DFT results

Formula  Symmetry  Case  Method  Remark  Result
gas-phase dissociative ionization e⁻ + SiMe(OSiH3) → SiMe + SiH3O⁺ (rearranged) + 2 e⁻  -  -  CCSD(T)//ωB97X-D3(BJ)  not checked against measurements  thermochemical threshold at 0 K 11.60 eV
second transition state in the aqueous cleavage of the Si-N bond of SiF3-N(SiH3)2 (a cluster model of silicon nitride) by HF with H3O⁺  -  3 further explicit waters, etchant at 1 mol/L, its parts already together, associative path; at this point: H transfer  ωB97M-V/SMD//B3LYP-D4  -  Wiberg bond index of the Si–N bond to the leaving group 0.62; IAO atomic charge at the Si centre 2.02 e; leaving-nitrogen IAO charge -1.22 e
SiCl2CH2CHCH2/δ-Ni2Si(100) (Ni-terminated, axes b < a < c)  -  -  optB88-vdW//rev-vdW-DF2  the same calculation in rev-vdW-DF2 missed its lab check  formation energy with CH4(g), SiH4(g), HCl(g) and H2(g) as reference species -1.25 eV
Si(100)-(2×1):H,NH2 (one of each per dimer, NH2 at the same end of every dimer in a row)  -  band of the Hf-Cl stretch of Cl bonded to Hf (mixed with the motion of the slab's own bonds; the lower in wavenumber of 2 such; one mode per cell) at the reacting site after the step N-H* + HfCl4 → N-HfCl3* + HCl, 1.2 nm² cell  PBEsol  the product may have lower forms; less sure, as it couples to atoms that were held  ω_harm 301 cm⁻¹
Rh  No. 225  substitutional Ge on the Rh site at the 1/2⟨110⟩ 60° dislocation, Burgers vector 1/2⟨110⟩, line along ⟨110⟩, glide plane (111), one defect per 8.0 Å of line  PBEsol  -  nearest-neighbor distance of Ge at the dislocation core 2.5 Å; Löwdin charge on Ge at the dislocation core -0.35 e; distance of the lowest-energy site from the dislocation core centre 3.0 Å; excess Voronoi volume of its most stable site in the clean dislocation core -2.5 %
SiF3 adsorbed on the Si-terminated Mo3Si(110) surface  -  -  optB88-vdW//rev-vdW-DF2  the same calculation in rev-vdW-DF2 missed its lab check  formation energy relative to HF(g), SiH4(g) and H2(g) -4.80 eV
GaN  -  Na incorporated on the Ga sublattice, net spin 1 μB at charge -1 and 0 μB at charge -2  HSE06 + one-dimensional multiphonon theory  from an extrapolated curve; other routes probably dominate; such values missed their lab check badly, and real capture can be far faster  hole-capture cross section of the -2 charge state at 300 K, direct multiphonon process 7.6e-16 cm²; hole-capture cross section of the -2 charge state at 150 K, direct multiphonon process 7.6e-16 cm²; hole-capture cross section of the -2 charge state at 450 K, direct multiphonon process 1.2e-15 cm²; direct multiphonon hole capture coefficient at 300 K for the defect in charge state -2 7.7e-09 cm³/s; activation energy of the hole capture cross section near 300 K for charge state -2 0.02 eV
hydroxylated (101) face of α-cristobalite (SiO2) bearing 4.9 Q³ silanols per nm²  -  etch step (*O)3Si(OH) + H2O(g) + NH3(g) → (*O)2Si(OH)2 + *OH + NH3(g) (H2O breaking the Si-O back bond, with NH3 as the proton's relay), 1.63 nm² cell  RPBE//r²SCAN+rVV10  r2SCAN+rVV10 missed its lab check on barriers; a better way to the gas may need less  maximum energy increase from any state to any later state along the reaction path, counting desorption 1.49 eV